Simulation summary

According to r2SCAN, Y4CS3 (Cmmm, orthorhombic) has a bulk modulus of 102 GPa.

At the r2SCAN level, ZrTi2Co9 (R-3m) shows an electrons per atom (filled shells, Zr 4d) of 3.2, a band centre from the Fermi level (filled shells, Zr 4d) of -2.74 eV, an electrons per atom (filled shells, Ti 3d) of 2.9, a band centre from the Fermi level (filled shells, Ti 3d) of -2.24 eV, an electrons per atom (filled shells, Co 3d) of 7.8 and a band centre from the Fermi level (filled shells, Co 3d) of -2.85 eV.

According to r2SCAN, NpNF (Pmmn, orthorhombic) has a magnetisation of 0.81 T.

At the r²SCAN+U level, CaCuP4O12 (C2/c, monoclinic) shows a theoretical least direct gap of 2.57 eV.

At the r2SCAN level, Y4Ir (I4/m, tetragonal) shows a states at Fermi level with spin-orbit coupling of 0.82 per eV per atom and a cohesive energy with spin-orbit coupling of 4.94 eV/atom.

At the r2SCAN level, TiNiAu (I4mm, tetragonal) shows a colour CIELAB (L*) of 78, a colour CIELAB (a*) of -1, a colour CIELAB (b*) of -7 and a colour CIELAB (C*) of 7.

At the HSE06 level, GeOF2 (Pnna, orthorhombic) shows a theoretical least direct gap of 6.19 eV and a theoretical band gap with spin-orbit coupling of 6.19 eV.

At the r²SCAN+rVV10 level, ZnMnGa4Se8 (C2) shows a quadrupole coupling size (Mn) of 4.27 MHz and a highest NQR line (Mn) of 1.22 MHz.

At the r²SCAN + spin-orbit coupling level, C12H10O4S2 (P-1, triclinic) shows a valence spin splitting of 0.00 meV, a valence spin splitting coefficient α of 0.00 eV Å, a conduction spin splitting of 0.00 meV and a conduction spin splitting coefficient α of 0.00 eV Å.

At the r²SCAN + spin-orbit coupling level, Ca2Sb2O5 (Pnma, orthorhombic) shows a valence spin splitting of 0.00 meV, a valence spin splitting coefficient α of 0.00 eV Å, a conduction spin splitting of 0.00 meV and a conduction spin splitting coefficient α of 0.00 eV Å.

According to r2SCAN, ScMg2Ag8 (C2/m, monoclinic) has a plasma frequency of 4.97 eV, a rms Fermi velocity of 7.50 ×10⁵ m/s, a resistivity times mean free path of 15.5 ×10⁻¹⁶ Ω m², a lowest plasma frequency of 4.52 eV, a highest plasma frequency of 5.18 eV and a resistivity times mean free path along best axis of 14.2 ×10⁻¹⁶ Ω m².

At the r²SCAN+rVV10 shifted to the HSE06 gap level, GaSeI (Pca21, orthorhombic) shows a refractive index at long wavelengths of 2.35, an electronic permittivity of 5.51, a refractive index at 589 nm of 2.50, a birefringence at long wavelengths of 0.094, a birefringence at 589 nm of 0.107 and a Abbe number of 10.

At the r2SCAN level, Pt3Si4 (C2/m, monoclinic) shows a resistivity times mean free path along worst axis of 17.5 ×10⁻¹⁶ Ω m².

At the r²SCAN+rVV10 level, C5H4N2O3S2 (P-1) shows a nearest neighbours (H–N) of 1.01 Å, a nearest neighbours (C–O) of 1.22 Å, a nearest neighbours (C–C) of 1.37 Å and a nearest neighbours (C–S) of 1.73 Å.

At the HSE06 level, C10H19Br2N3 (P21, monoclinic) shows a theoretical band gap of 4.2 eV.

At the r2SCAN level, Pd8Al2Ge (C2/m, monoclinic) shows an electrons per atom (filled shells, Ge 4p) of 2.7 and a band centre from the Fermi level (filled shells, Ge 4p) of -4.10 eV.